BAlP2 [R3m], (11-20) surface, 8.8 Å film
functional: HSE06
E_vac − E_VBM: 5.5 eV

rock-salt MgS [Fm-3m], (001) surface, 15.5 Å film
functional: WC
E_vac − E_VBM: 5.5 eV

ordered Cd0.5Zn0.5Se [R3m], (11-20)-oriented surface, slab thickness = 6.2 Å
functional: AM05
E_vac − E_VBM: 5.7 eV

Sn3S4Se2 [Cm], sheet, 2 layers
functional: PBE+D3(BJ)
remark: doubtful
E_vac − E_VBM: 6.0 eV

K4ZnP2 [R-3m], (11-20)-oriented surface, slab thickness = 11.3 Å
functional: PBE
E_vac − E_VBM: 2.7 eV

LaLuO3 [Pnma], (001) surface, 5.8 Å film
functional: PBEsol
E_vac − E_VBM: 5.3 eV

lautite (CuAsS) [Pnma], (010) surface, 5.6 Å film
functional: r2SCAN
E_vac − E_VBM: 5.1 eV

Sb2Se3, neutral V_{Se} (site 2 of 3) in a sheet, supercell size: 30 atoms
functional: PBE
E_vac − E_VBM: 5.0 eV